HSE06 gives K2AuI2Br3 (P1) (remark: doubtful) an electron effective mass m* of 0.26 m_e. r2SCAN+D3(BJ)-ATM gives a neutral platinum monovacancy (V$_\text{Pt}$) (site 3 of 4) in monoclinic Pt$_4$S$_4$Se$_3$Te (Pm) (24-atom host supercell) a density of states within about 0.4 eV of the Fermi energy of 0.211 states/eV per atom. r2SCAN predicts that tetragonal MgCu$_2$SiSe$_4$(100) surface (I$\bar{4}$2m) (14.2 Å thick film) has a VBM depth below vacuum of 5.97 eV. PBEsol gives the (100) surface of GaAl4PAs4 (Imm2) (4.0 Å film) an E$_{vac}$ − E$_{CBM}$ of 3.76 eV. PBEsol predicts that a bromine-for-sulfur substitution (Br$_\text{S}$) (site 2 of 2) in monoclinic Y$_4$AgSeS$_2$ (P2/m) (sublattice concentration 1/8) has a substitution energy of 2.17 eV. r2SCAN gives orthorhombic BaSrAl$_2$(110) surface (Cmcm) (13.1 Å thick film) a γ$_{surf}$ of 0.66 J m⁻². BLYP gives orthorhombic MgPb$_2$Sn$_2$Se$_5$(010) surface (Imm2) (12.0 Å thick film) a VBM depth below vacuum of 3.97 eV. vdW-DF-cx gives orthorhombic TiCu$_4$(001) surface (Pnma) (12.8 Å thick film) (remark: doubtful: it includes the strain energy of another functional's geometry) a γ$_{surf}$ of 2.56 J m⁻². HISS gives trigonal Sn$_3$As$_2$S$_6$ (P$\bar{3}$) a computed band-gap energy of 1.10 eV. r2SCAN gives tetragonal Hf$_6$FeNi (I4/mmm) a formation energy per atom of -0.07 eV per atom. PBEsol predicts that a tin-for-germanium substitution (Sn$_\text{Ge}$) in trigonal Rh$_3$Ge$_2$ (P$\bar{3}$m1) (sublattice concentration 1/12) (remark: doubtful) has a density of states within about 0.4 eV of the Fermi energy of 0.318 states/eV per atom. r2SCAN gives a cadmium-for-titanium substitution (Cd$_\text{Ti}$) in monoclinic InCoTiS$_3$ (P2$_1$/m) (sublattice concentration 1/6) a density of states within about 0.4 eV of the Fermi energy of 0.291 states/eV per atom, a spin polarization near the Fermi level of -35.52 %, a total magnetization of the cell of 13.04 Bohr magnetons and a largest local magnetic moment (spin contribution) of 2.095 Bohr magnetons. HSE12s gives a neutral titanium monovacancy (V$_\text{Ti}$) (16-fold site) in rhombohedral Ti$_6$Al$_7$ (R$\bar{3}$m) (52-atom host supercell) a density of states within about 0.4 eV of the Fermi energy of 0.429 states/eV per atom. MS2 gives a neutral mercury monovacancy (V$_\text{Hg}$) (site 2 of 2) in rhombohedral HgZn$_2$S$_3$ (R3) (24-atom supercell, referenced to the pure elements) (remark: doubtful: it includes the strain energy of another functional's geometry) an E$_{form}$ of 2.73 eV. PET-OMat-S (machine-learned potential) predicts that tetragonal Ni$_6$SbTe$_2$(100) surface (I4mm) (5.6 Å thick film) (remark: doubtful: the cells may differ in a second way, such as a distortion that only some of them made, so their differences needn't come from the stated change) has a γ$_{surf}$ of 1.01 J m⁻². LDA gives orthorhombic TaAg$_5$Pt$_3$ (Imm2) (remark: doubtful: it includes the strain energy of another functional's geometry) a formation energy per atom of -0.10 eV per atom.